CH3N(CH3)CHC(CH3)O on the (001) face of Al/Cu-terminated η2-CuAl in the b < c < a setting | rev-vdW-DF2 | shortest O–Al bond length between adsorbate and surface 1.84 Å | shortest C–Al bond length between adsorbate and surface 2.45 Å | shortest N–Al bond length between adsorbate and surface 2.16 Å | maximum C-C bond length within the adsorbate 1.50 Å | d_C–O of the adsorbed species 1.31 Å | maximum C-N bond length within the adsorbate 1.49 Å